Computed values

BaMg2O3 (Immm, No. 71)
functional: DFT-HSE06
theoretical smallest direct gap: 4.928 eV

Be2SnPbP4 (I-4, No. 82)
functional: DFT-PBEsol
remark: doubtful: the gap is so narrow that the bands may be crossed or inverted
theoretical smallest direct gap: 0.409 eV

KRbMg3GeP4 (P2, No. 3), uniaxial ε_[001] = +2.4%, ε⊥ = 0
functional: mBJ
theoretical smallest direct gap: 2.096 eV

K2ThGeSeS3 (Pm, No. 6)
functional: HLE17
theoretical smallest direct gap: 1.963 eV

NaAlS2 (P-3m1, No. 164)
functional: RS-DDH
theoretical smallest direct gap: 4.586 eV

Ge3O4 (P21/c), +0.75% uniaxial strain along [001]
functional: DFT-HSE06
theoretical smallest direct gap: 3.475 eV

Na2Ti2O5 (C2/m, No. 12)
functional: DFT-r2SCAN
theoretical smallest direct gap: 3.641 eV

GaAl5P5As (Cm)
functional: r²SCAN+SOC
theoretical smallest direct gap: 2.144 eV